Ni2Al3 (P-3m1), point defect Fe_Al, the lowest of the inequivalent sites, rich limits set by the pure elements or spontaneous vacancies, ignoring other compounds
functional: r2SCAN meta-GGA
remark: not checked against measurements
solution energy of Fe under Ni-rich conditions, relative to bulk Fe: 0.59 eV
solution energy of Fe under Al-rich conditions, relative to bulk Fe: 1.66 eV